Computed values

At the HSE06 level, InNbO$_{3}$ (R3m) shows a computed bandgap energy of 1.3 eV.
According to HSE06, Rb$_{3}$YF$_{6}$ (I4/mmm) (remark: without LO-TO splitting) has a highest optical phonon frequency at Γ of 481 1/cm.
According to HSE06, RbSb(BF$_{4}$)F$_{3}$ (R3) has a computed lowest direct bandgap of 7.26 eV.
At the r2SCAN level, Ba16Re6O37 (C2/m) (remark: or more) shows an effective electron mass m$_{n}$* in the direction of largest mass of 50 m_e and a hole effective mass in the heaviest direction of 50 m_e.